Computed values

compound	space group	theory	result
CrAs4	C2/c	DFT-r2SCAN	Cr 3d partial density of states at the Fermi level per eV per Cr atom 0.84; As 4s partial density of states at the Fermi level per eV per As atom 0.056; As 4p partial density of states at the Fermi level per eV per As atom 0.18
Co2Ni3Cu	P4/mmm, no. 123	DFT-r2SCAN	Co 3d partial density of states at the Fermi level per eV per Co atom 0.93; Ni 3d partial density of states at the Fermi level per eV per Ni atom 0.57; Cu 3d partial density of states at the Fermi level per eV per Cu atom 0.16
TlAmS2	R-3m, no. 166	r²SCAN+rVV10	Tl 6s partial density of states at the Fermi level per eV per Tl atom 0.017; Tl 6p partial density of states at the Fermi level per eV per Tl atom 0.048; Am 6d partial density of states at the Fermi level per eV per Am atom 0.054; Am 5f partial density of states at the Fermi level per eV per Am atom 1.28; S 3p partial density of states at the Fermi level per eV per S atom 0.19
MgMnRu2	P4/mmm	DFT-r2SCAN	Mn 3d partial density of states at the Fermi level per eV per Mn atom 0.35; Ru 4d partial density of states at the Fermi level per eV per Ru atom 0.52